Task: estimate the r2SCAN+rVV10 result for K2Hf3Se6 [C2/m].
Answer: formation energy -1.56 eV per atom